First-principles data

With DD-PBE0 on HSE06 geometries, we obtain for the N(O)–Y(Zr) pair in monoclinic ZrO2 (charge +1, spin 1/2, on the O site with 3 Zr at a mean 2.09 Å, about C1 symmetry, nucleus: Zr with 7 O at 2.07 to 2.32 Å, 3.19 Å from the atom with the most spin) (remark: the isotropic part is numerically unsure by about 3 MHz; the isotropic part lacks core polarization) an isotropic hyperfine parameter a for zirconium-91 of -13.9 MHz.